RuRh2Pt (space group I4/mmm); DFT (r2SCAN); N(E) within ~0.4 eV of E_F 1.141 states/eV per atom
HfTi3C2 (space group P-3m1); HSE12s; N(E) within ~0.4 eV of E_F 0.573 states/eV per atom
W2Ga2Al7, (010) film, about 12 Å thick (on the ordered crystal's own axes); BEEF-vdW; workfunction 4.25 eV
MgCdTeS (space group Cm); DFT (r2SCAN); electron effective mass 0.19 mₑ
HfSSe (space group C2/m), two-dimensional (2D) nanosheet, N = 2 layers; rVV10; directionally averaged hole effective mass (harmonic mean) 0.197 mₑ
LaSnO (space group P4/nmm); hybrid DFT (HSE06); theoretical bandgap 0.00 eV
Mg2Au4Sn (space group C2/m), point defect Ga_Au (next to 8 Au and 6 Mg), substituted fraction x = 1/24; DFT (r2SCAN); N(E) within ~0.4 eV of E_F 0.259 states/eV per atom
Li4NbFe3O12 (space group P2), point defect v_Fe[0] (site 3 of 3), supercell of 40 atoms; LDA+U (remark: not the ground state); net μ_spin per cell 10 μB; largest atomic spin magnetic moment 2.827 μB
ScHf2NbO8 (space group I-4), point defect Sc_Hf[0] (8-fold site), supercell of 24 atoms; r2SCAN+D3(BJ)-ATM; theoretical largest energy gap near the Fermi level 3.675 eV; theoretical HOMO-LUMO gap 0.000 eV
SiO2(001) (space group P21/c), 12.3-Å-thick slab; hybrid DFT (HSE06); CBM depth below vacuum 2.02 eV [observed: SiO2 (phase not stated): electron affinity = 0.9 eV]
SnSi2Ge3 (space group P-4m2), point defect v_Ge[0] (site 4 of 4), relative to the pure elements, supercell of 24 atoms; SevenNet-l3i5 (machine-learned potential); ΔE_f 0.75 eV
Cr2Rh2C(10-11) (space group R-3m), 7.0-Å-thick slab; DFT (PBEsol); N(E) within ~0.2 eV of E_F 1.038 states/eV per atom; degree of spin polarisation around E_F 2.76 %; largest atomic spin magnetic moment 1.026 μB
MgCuP(001) (space group P4/nmm), 6.1-Å-thick slab; sX-LDA; VBM depth below vacuum 3.65 eV
Y4PdAg2Ga (space group R-3m); HISS; N(E) within ~0.2 eV of E_F 0.555 states/eV per atom
BaGa2Ge2 (space group Cmcm), point defect v_Ga[0], relative to the pure elements, supercell of 30 atoms; r2SCAN+SOC (remark: doubtful: it includes the strain energy of another functional's geometry); ΔE_f 1.73 eV
anti-ReO3 Cu3N, point defect Cr_Cu, 2.08% Cr doping; DFT (LDA) (remark: doubtful: the moment doesn't fit the electron count, so bands are partly filled on this k-mesh); net μ_spin per cell 4.894 μB; largest atomic spin magnetic moment 4.079 μB
Ta4Ir4Al7Pb (space group Fmm2), close pair; DFT (r2SCAN) (remark: doubtful); pair interaction energy (negative = attractive) -0.236 eV
Zr6C2O(010) (space group Pnnm), 11.3-Å-thick slab; SCAN+rVV10; theoretical bandgap 0.00 eV
Y4SnPTe2 (space group P2/m), point defect v_Sn[0], supercell of 32 atoms; DFT (r2SCAN); average outward relaxation of the first-neighbor shell around the defect -0.028 Å; largest displacement magnitude among host-lattice atoms 0.063 Å
Zr5CdPb3 (space group P63/mcm); DFT (r2SCAN); ΔH_f -0.36 eV atom⁻¹
La5SnTe4 (space group I4/m); DFT (PBEsol); atomic volume 33.0 A^3/atom
body-centered cubic V, point defect Mo_V, substituted fraction x = 1/32; DFT (r2SCAN); cell length a 2.991 Å; doped-site bond distance d_avg, averaged over the 8 nearest neighbours 2.595 Å; volume change per atom 0.455 %
AgC4N3 (space group Ima2), Cl substituting for Ag, 1 in 4; DD-r2SCANH; theoretical largest energy gap near the Fermi level 4.923 eV; theoretical HOMO-LUMO gap 4.923 eV
As3S2 (space group C2/m); HSE06+D3(BJ); theoretical bandgap 0.00 eV
In2SiS2Se (space group P-1), two-dimensional (2D) nanosheet, N = 2 layers; r2SCAN+rVV10; VBM depth below vacuum 4.85 eV
MnS2, point defect v_S[0] in a sheet, supercell of 36 atoms; DFT (r2SCAN); net μ_spin per cell 38 μB; largest atomic spin magnetic moment 3.541 μB
NiAs-type NbS (space group P63/mmc), point defect N_S, substituted fraction x = 1/18; r2SCAN+SOC; N(E) within ~0.4 eV of E_F 0.604 states/eV per atom
C40 NbSi2(0001), 6.6-Å-thick slab; r2SCAN+rVV10; N(E) within ~0.2 eV of E_F 0.820 states/eV per atom
ZrNb2N3 (space group P-6m2), point defect O_N (site 1 of 3), substituted fraction x = 1/24; hybrid DFT (HSE06); substitution energy E_sub -1.16 eV
In3GaTe3Se (space group Pm); rev-vdW-DF2; ΔH_f -0.32 eV atom⁻¹
TaV3Pt12 (space group Fmm2); PET-OMAD-S (machine-learned potential); atomic volume 14.6 A^3/atom
PtPd4(110) (space group I4/m), 13.0-Å-thick slab; MACE-MPA-0 (machine-learned potential); surface formation energy 1.77 J/m^2